With vdW-DF2, we obtain for tetragonal Sn3FeLa (100) [I4mm] (9.3 Å film) a density of states within about 0.2 eV of the Fermi level of 0.734 states/eV per atom, a spin polarisation near the Fermi level of -44.10 % and a largest spin moment on one atom of 1.971 μB.

With PBEsol+SOC, we obtain for N_Ga^{×} (site 1 of 3) in monoclinic Ga3SiCN3 [Pm] (32-atom cell) a net spin moment of the cell of 2 μB, a largest spin moment on one atom of 0.717 μB and a largest orbital moment on one atom, in size of 0.000 μB.

Calculations on a neutral Ir vacancy (7-fold site) in Y3Ir7Ni2 [C2/m] (36-atom cell) with r²SCAN yield a density of states within about 0.4 eV of the Fermi level of 0.763 states/eV per atom.

Calculations on the (010) surface of Co2Pt2NiAl [C2/m] (7.4 Å film) with vdW-DF-cx yield a work function of 4.84 eV.

With GGA-PBEsol, we obtain for a neutral F interstitial in ZnTiN2 [I-42d] (40-atom cell) (remark: doubtful) a net spin moment of the cell of 0.443 μB and a largest spin moment on one atom of 0.037 μB.

With r²SCAN, we obtain for V_Fe^{×} in cubic Ni3FeS4 [P-43m] (32-atom cell, from the pure elements) (remark: doubtful) a defect formation energy of 1.88 eV.

With HSE06, we obtain for Ru substituting for Te in α-TeO2 [P41212] (1 in 8) (remark: doubtful: differences from other cells or methods may come from unequal k-meshes, smearings or other settings) a largest spin moment on one atom of 1.326 μB.

Calculations on trigonal NiCoMo (11-20) [P3m1] (6.5 Å film) with vdW-DF-cx yield a net moment of 0.31 μB per atom.